Crystal & Space group & System & Functional & Remark & Result \\
\hline
chalcopyrite ZnSnAs2 & - & substitutional Ge on the As site (GeAs), 1 in 16 & DFT (LDA) & - & theoretical gap between filled and empty levels 0.000 eV \\
Ga1 N6 Sc5 & #12 & neutral N vacancy defect (VN) (site 2 of 2), 36-atom cell & DFT-PBEsol & - & theoretical gap between filled and empty levels 0.000 eV \\
K3 Ni1 O2 & #136 & neutral interstitial O (O(i)), 24-atom cell & PBE0 & - & theoretical gap between filled and empty levels 1.874 eV; net spin moment of the cell 6 μB; largest spin moment on one atom 1.513 μB \\
InGa3Te2Se2 & R3m & Cd substituting for Ga (next to 1 Ga and 3 Se), 1 in 12 & r²SCAN+D3(BJ) & - & theoretical gap between filled and empty levels 0.000 eV \\
BaSrS2O8 & P-3m1 & Cl substituting for O (1-fold site), 1 in 24 & DD-r²SCANH & - & theoretical gap between filled and empty levels 5.126 eV; net spin moment of the cell 1 μB; largest spin moment on one atom 0.237 μB \\
K3MoO3F3 & R3 & Cl substituting for O, 1 in 12 & DD-RSH-CAM & - & theoretical gap between filled and empty levels 6.178 eV; net spin moment of the cell 1 μB; largest spin moment on one atom 0.811 μB \\
Br6 Pb1 Rb4 & #167 & neutral Br vacancy defect (VBr), 44-atom cell & DD-RSH-CAM & - & theoretical gap between filled and empty levels 2.972 eV; net spin moment of the cell 1 μB; largest spin moment on one atom 0.309 μB \\
Cr1 Se4 Te2 W2 & #156 & - & SCAN & not the ground state; doubtful: the cells may be in different spin or electronic states, so their differences needn't come from the stated change & theoretical gap between filled and empty levels 0.735 eV \\